| Formula | Symmetry | System | Method | Result |
|---|---|---|---|---|
| MnPtZn2 | #59 | - | r2SCAN+DMFT at 600 K with a fixed double counting, paramagnetic, with an assumed rate for phonons | paramagnet's resistivity at 600 K by DMFT 154 μΩ cm; paramagnet's Seebeck coefficient at 600 K by DMFT 13 μV/K |
| Fe5Al6 | #71 | - | r2SCAN+DMFT at 600 K with a fixed double counting, paramagnetic, with an assumed rate for phonons | paramagnet's resistivity at 600 K by DMFT 139 μΩ cm; paramagnet's Seebeck coefficient at 600 K by DMFT -12 μV/K |
| Mn6RuRh | #123 | j: 0.58, double counting: fixed, bands: r2scan, kelvin: 600 | r2SCAN+DMFT at 600 K with J = 0.58 eV and a fixed double counting, paramagnetic, with an assumed rate for phonons | paramagnet's resistivity at 600 K by DMFT 42 μΩ cm |